## CaVO3, (100) film, about 8 Å thick, with S for the outermost O
DFT-r2SCAN results
largest spin moment on one atom: 1.402 μB

## Cs4CrTe4 (I-42m)
DFT-PBEsol results
largest spin moment on one atom: 2.183 μB
hole mass (harmonic mean over directions): 2.592 m_e
shear modulus (Hill average): 4.47 GPa
Young's modulus (Hill average): 12.01 GPa
elastic constant C11: 20.84 GPa
elastic constant C12: 7.86 GPa